Simulation summary

[r2SCAN meta-GGA] ordered PbSnS0.5Te1.5 in Pmmm: E_form = -0.37 eV/atom
[r2SCAN meta-GGA] ReCr8 in I4/mmm: E_form = 0.24 eV/atom
[TPSS] HfAuZn4 in P6/mmm (remark: doubtful: it includes the strain energy of another functional's geometry): E_form = -0.23 eV/atom
[DFT-LDA] Cd2ZnO3 in P-3m1 (remark: doubtful: it includes the strain energy of another functional's geometry): E_form = -1.24 eV/atom
[PET-OMAD-S (machine-learned potential)] Mg2CdBN3 in P63/mmc: E_form = -0.58 eV/atom
[DFT-LDA] C5H4N2O3Te2 in P-1: E_form = -0.37 eV/atom
[GGA-PBEsol] Cu5Co7 in P3m1: E_form = 0.09 eV/atom
[r2SCAN meta-GGA] Hf2TiSi2 in C2/m: E_form = -0.72 eV/atom